Crystal, System, Theory, Remark, Log10 of the rate constant of molecular desorption in s⁻¹ (150 °C)
amorphous SiO2 with 4.1 OH per nm², "tetrakis(tert-butoxo)hafnium adsorbed on a full inhibitor layer of trimethoxy(propyl)silane (bound by Si(nPr)(OMe)3 + H* → SiC5H13O2* + CH4O; 2.8 per nm²), 1.45 nm² cell", transition-state theory on HSE06-D3(BJ)//r2SCAN+rVV10, not checked against measurements; one patch of a glass that a learned potential made; the slab has a lower form; with estimated vibrations, 11.6